DFT results

Q: What does transition-state theory on ωB97M-V//r2SCAN+rVV10 give for the reaction SiCl2(g) + Cl* → SiCl3* (insertion in a surface bond) at a surface Ge atom next to Ge on Si(001)-(2×1):Cl (2.36 nm² cell) (remark: not checked against measurements)?
A: The log10 of the rate coefficient in s⁻¹ for crossing the barrier out of the adsorbed state at 800 °C is 10.0.

Q: What does transition-state theory on HSE06-D3(BJ)//r2SCAN+rVV10 give for the reaction Zn (adatom) + In (top layer) → Zn (top layer) + In (adatom) (an adatom's exchange into the top layer) on clean InP (110) (1.47 nm² cell) (remark: not checked against measurements)?
A: The common logarithm of the reaction rate constant over the barrier (s⁻¹) at T = 400 °C is 4.0, the common logarithm of the reaction rate constant over the barrier (s⁻¹) at T = 550 °C is 5.6 and the common logarithm of the reaction rate constant over the barrier (s⁻¹) at T = 700 °C is 6.7.

Task: estimate the transition-state theory on r2SCAN+rVV10 result for the reaction N-Hf(NEtMe)3* + NH3 → N-Hf(NH2)(NEtMe)2* + HNEtMe (co-reactant's ligand exchange; following N-H* + Hf(NEtMe)4 → N-Hf(NEtMe)3* + HNEtMe; the grafted Hf is bonded to one NH and one NH2 of the surface) on β-Si3N4(0001) surface with 6.0 NH2/nm² and 6.0 NH/nm² (1.50 nm² cell) (remark: this method missed its lab check on barriers).
Answer: log10 of the rate coefficient in s⁻¹ for crossing the barrier out of the adsorbed state at 300 °C 5.8 and log10 of the rate coefficient in s⁻¹ for crossing the barrier out of the adsorbed state at 400 °C 6.9

Q: What does transition-state theory on ωB97M-V//r2SCAN+rVV10 give for the reaction Hf-O-H* + LaCp3 → Hf-O-La(C5H5)2* + CpH (next cycle's ligand exchange; following O-H* + HfCl4 → O-HfCl3* + HCl and then O-HfCl3* + H2O → O-HfCl2(OH)* + HCl and then O-HfCl2(OH)* + H2O → O-HfCl(OH)2* + HCl and then O-HfCl(OH)2* + H2O → O-Hf(OH)3* + HCl; the grafted Hf is bonded to one O and one OH of the surface) on alpha-cristobalite SiO2 (101) surface, single silanol coverage 4.9 /nm² (1.63 nm² cell) (remark: r2SCAN+rVV10 missed its lab check on barriers; the products lie above the transition state)?
A: The log10 of the rate coefficient in s⁻¹ for crossing the barrier out of the adsorbed state at 100 °C is 0.8, the log10 of the rate coefficient in s⁻¹ for crossing the barrier out of the adsorbed state at 200 °C is 3.3, the log10 of the rate coefficient in s⁻¹ for crossing the barrier out of the adsorbed state at 300 °C is 4.9 and the log10 of the rate coefficient in s⁻¹ for crossing the barrier out of the adsorbed state at 400 °C is 6.0.

Task: estimate the transition-state theory on rev-vdW-DF2//r2SCAN+rVV10 result for the etch step (*Si)GeH(OH)2 + HF(g) + H2O(g) → *SiH + GeHF(OH)2(g) + H2O(g) (HF breaking the last Ge-Si back bond, with H2O as the proton's relay) on Si(111) with a monolayer of H (one on each outermost Si atom) (1.15 nm² cell) (remark: r2SCAN+rVV10 missed its lab check on barriers).
Answer: common logarithm of the rate coefficient in s⁻¹ for crossing the barrier from the adsorbed state at 25 °C -20.6, common logarithm of the rate coefficient in s⁻¹ for crossing the barrier from the adsorbed state at 250 °C -6.2 and common logarithm of the rate coefficient in s⁻¹ for crossing the barrier from the adsorbed state at 600 °C 1.4

Task: estimate the transition-state theory on RPBE//r2SCAN+rVV10 result for the reaction As (adatom) + Si (top layer) → As (top layer) + Si (adatom) (an adatom's exchange into the top layer) on clean Si(001)-2×1, strained by +3.0% in its plane (2.51 nm² cell) (remark: not checked against measurements; a bare dimer is flat rather than buckled in some state; a structure isn't fully relaxed; its electronic state is in doubt; on this stretched face a flat dimer may be lower).
Answer: common logarithm of the reaction rate constant over the barrier (s⁻¹) at T = 400 °C 4.3, common logarithm of the reaction rate constant over the barrier (s⁻¹) at T = 600 °C 6.4, common logarithm of the reaction rate constant over the barrier (s⁻¹) at T = 800 °C 7.6 and common logarithm of the reaction rate constant over the barrier (s⁻¹) at T = 1000 °C 8.5

Task: estimate the transition-state theory on RPBE//r2SCAN+rVV10 result for the reaction SiH2* → SiH* + H* (decomposition of an adsorbed fragment; the group's H moves to a surface Ge atom that is two bonds from its site) bridging the two atoms of one dimer (Ge and Ge) on otherwise clean Ge(001)-2×1 with an in-plane strain of −3.0% (2.41 nm² cell) (remark: r2SCAN+rVV10 missed its lab check on barriers; the surface rearranged as it relaxed).
Answer: common logarithm of the reaction rate constant over the barrier (s⁻¹) at T = 300 °C 1.2, common logarithm of the reaction rate constant over the barrier (s⁻¹) at T = 400 °C 2.9 and common logarithm of the reaction rate constant over the barrier (s⁻¹) at T = 500 °C 4.2

Task: estimate the transition-state theory on RPBE//r2SCAN+rVV10 result for the reaction N2H4 → NH2* + NH2* (dissociative adsorption) on adsorbate-free Ir(111) (1.02 nm² cell) (remark: r2SCAN+rVV10 missed its lab check on barriers).
Answer: log10 of the rate coefficient in s⁻¹ for crossing the barrier out of the adsorbed state at 100 °C 11.0, log10 of the rate coefficient in s⁻¹ for crossing the barrier out of the adsorbed state at 200 °C 11.4, log10 of the rate coefficient in s⁻¹ for crossing the barrier out of the adsorbed state at 300 °C 11.7 and log10 of the rate coefficient in s⁻¹ for crossing the barrier out of the adsorbed state at 400 °C 11.9

Task: estimate the transition-state theory on r2SCAN+rVV10 result for the etch step *NbCl2 + *Cl → NbCl3(g) (the Nb is an adatom, and takes Cl from the terrace) on Nb(110) with its terrace covered by 4.9 Cl per nm² (1.23 nm² cell) (remark: not checked against measurements; the products lie above the transition state; the saddle may be that of another motion).
Answer: log10(k [s⁻¹]) of the activated step at 25 °C 3.2, log10(k [s⁻¹]) of the activated step at 250 °C 7.3 and log10(k [s⁻¹]) of the activated step at 600 °C 9.5

Q: What does transition-state theory on HSE06-D3(BJ)//r2SCAN+rVV10 give for the reaction O-H* + O-AlMeCl* → (O)2AlCl* + CH4 (later ligand exchange; following O-H* + AlMe2Cl → O-AlMeCl* + CH4; the grafted Al is bonded to one O and one OH of the surface) on amorphous InGaZnO4 with an areal OH density of 6.9 groups/nm² (1.16 nm² cell) (remark: r2SCAN+rVV10 missed its lab check on barriers; one patch of a glass that a learned potential made)?
A: The common logarithm of the reaction rate constant over the barrier (s⁻¹) at T = 100 °C is -3.2, the common logarithm of the reaction rate constant over the barrier (s⁻¹) at T = 200 °C is 0.3, the common logarithm of the reaction rate constant over the barrier (s⁻¹) at T = 300 °C is 2.6 and the common logarithm of the reaction rate constant over the barrier (s⁻¹) at T = 400 °C is 4.3.

Task: estimate the transition-state theory on RPBE//r2SCAN+rVV10 result for the etch step *Ti + *F → TiF(g) (the Ti is an adatom, and takes F from the terrace) on Ti(0001) with its terrace covered by 0.8 F per nm² (1.19 nm² cell) (remark: not checked against measurements; a higher saddle may lie on the way; its electronic state is in doubt; r2SCAN+rVV10's magnetism here may be an artefact; the products lie above the transition state).
Answer: log10(k [s⁻¹]) of the activated step at 25 °C 5.5, log10(k [s⁻¹]) of the activated step at 250 °C 8.6 and log10(k [s⁻¹]) of the activated step at 600 °C 10.2

Q: What does transition-state theory on rev-vdW-DF2//r2SCAN+rVV10 give for the reaction SiH3CH3(g) → SiH2CH3* + H* (dissociative adsorption) at the two atoms of one dimer (bare Si and bare Si) on clean Si(001)-2×1, with one C atom just under the site (2.36 nm² cell) (remark: r2SCAN+rVV10 missed its lab check on barriers)?
A: The log10 of the rate coefficient in s⁻¹ for crossing the barrier out of the adsorbed state at 800 °C is 10.2 and the log10 of the rate coefficient in s⁻¹ for crossing the barrier out of the adsorbed state at 1000 °C is 10.4.

Q: What does transition-state theory on ωB97M-V//r2SCAN+rVV10 give for the reaction N-H* + SiMe3(NMe2) → N-SiMe3* + HNMe2 (first ligand exchange) on GaN(10-10) with NH2 on every surface Ga and H on every surface N, one per atom (0.99 nm² cell) (remark: r2SCAN+rVV10 missed its lab check on barriers)?
A: The log10 of the rate coefficient in s⁻¹ for crossing the barrier out of the adsorbed state at 100 °C is -11.9, the log10 of the rate coefficient in s⁻¹ for crossing the barrier out of the adsorbed state at 200 °C is -6.7, the log10 of the rate coefficient in s⁻¹ for crossing the barrier out of the adsorbed state at 300 °C is -3.3 and the log10 of the rate coefficient in s⁻¹ for crossing the barrier out of the adsorbed state at 400 °C is -0.9.

Task: estimate the transition-state theory on HSE06-D3(BJ)//r2SCAN+rVV10 result for the reaction N-H* + ZrCp(NMe2)3 → N-Zr(C5H5)(NMe2)2* + HNMe2 (first ligand exchange) on AlN(10-10) with NH2 on every surface Al and H on every surface N, one per atom (0.93 nm² cell) (remark: r2SCAN+rVV10 missed its lab check on barriers).
Answer: log10 of the rate coefficient in s⁻¹ for crossing the barrier out of the adsorbed state at 100 °C 0.6, log10 of the rate coefficient in s⁻¹ for crossing the barrier out of the adsorbed state at 200 °C 3.0, log10 of the rate coefficient in s⁻¹ for crossing the barrier out of the adsorbed state at 300 °C 4.7 and log10 of the rate coefficient in s⁻¹ for crossing the barrier out of the adsorbed state at 400 °C 5.8

Task: estimate the transition-state theory on HSE06-D3(BJ)//r2SCAN+rVV10 result for the reaction O-H* + AlMe2Cl → O-AlMeCl* + CH4 (first ligand exchange) on hydroxylated monoclinic HfO2(-111), with 2.3 terminal OH and 2.3 bridging OH per nm² (1.31 nm² cell) (remark: r2SCAN+rVV10 missed its lab check on barriers).
Answer: common logarithm of the rate coefficient in s⁻¹ for reaction from the adsorbed state at T = 100 °C 5.4, common logarithm of the rate coefficient in s⁻¹ for reaction from the adsorbed state at T = 200 °C 7.0, common logarithm of the rate coefficient in s⁻¹ for reaction from the adsorbed state at T = 300 °C 8.1 and common logarithm of the rate coefficient in s⁻¹ for reaction from the adsorbed state at T = 400 °C 8.9

Q: What does transition-state theory on r2SCAN+rVV10 give for the etch step *Re + *F → ReF(g) (the Re is an adatom, and takes F from the terrace) on Re(0001) with its terrace covered by 1.0 F per nm² (1.05 nm² cell) (remark: not checked against measurements; a higher saddle may lie on the way; the products lie above the transition state)?
A: The log10(k [s⁻¹]) of the activated step at 25 °C is 5.3, the log10(k [s⁻¹]) of the activated step at 250 °C is 8.5 and the log10(k [s⁻¹]) of the activated step at 600 °C is 10.2.